HSEsol predicts that the (010) surface of MgCd3SSe3 (Cm) (10.6 Å film) has a theoretical bandgap energy of 2.56 eV.
r2SCAN+SOC predicts that Zr<sub>Ta</sub> (next to 10 Co and 2 Rh) in Ta<sub>3</sub>RhCo<sub>8</sub> (P2/m) (1 in 6) (remark: doubtful: it includes the strain energy of another functional's geometry) has a substitution energy E<sub>sub</sub> of 0.28 eV.
PBEsol+DMFT gives Fe<sub>Cu</sub> in stannite-type Cu<sub>2</sub>CdSnTe<sub>4</sub> (25% Fe) a maximum dynamically screened moment of a d shell in the paramagnetic state of 2.848 Bohr magnetons and an instantaneous d-shell moment (maximum over sites) of 2.917 Bohr magnetons.
r2SCAN+SOC predicts that VW<sub>2</sub>GeSi<sub>5</sub> (I4mm) has a density of states N(E) averaged over approximately E<sub>F</sub> ± 0.4 eV of 0.246 states/eV per atom.